revPBE+D3(BJ) predicts that a BaPI(010) slab [#9] (film 7.6 angstroms in thickness) (remark: doubtful: it includes the strain energy of another functional's geometry) has a surface energy of -0.16 J/m2. DFT-PBEsol gives a lithium metatantalate(010) slab [#63] (film 7.5 angstroms in thickness) a work function of 5.38 eV. DFT-PBEsol predicts that a MnFe2Ni3(001) slab [#10] (film 6.1 angstroms in thickness) has a work function of 5.00 eV. DFT-PBEsol gives a TiNiSi2(100) slab [#31] (film 5.7 angstroms in thickness) (remark: doubtful: it includes the strain energy of another functional's geometry) a surface energy of 1.74 J/m2. r²SCAN+D3(BJ)-ATM gives ZnSn3O4 [#107] a hole mass (harmonic mean over directions) of 1.010 m_e. DFT-r2SCAN predicts that a ThAg2(11-20) slab [#191] (film 9.6 angstroms in thickness) has a density of states within about 0.2 eV of the Fermi level of 0.960 states/eV per atom. HSEsol gives a Sr2TiSnO6(100) slab [#87] (film 11.2 angstroms in thickness) an electron affinity of 3.26 eV. DFT-PBE predicts that MoTa3O8 [Cm] has a mean distance from Ta to its nearest neighbour of 1.893 Å.